According to PBEsol, the band of the O-H stretch of OH bonded to Hf and Si (one mode per cell) at the reacting site after the step O-HfCl(OH)2* + H2O → O-Hf(OH)3* + HCl (earlier: HfCl4 binds at O-H and loses Cl as HCl, then H2O replaces the grafted group's Cl with OH, releasing HCl (twice)) on (101) surface of α-cristobalite SiO2 with 4.9 Q³ silanols/nm² (1.6 nm² supercell) (remark: not checked against measurements; the product may have lower forms) has a surface-normal component of the infrared intensity per cell of 20 km/mol.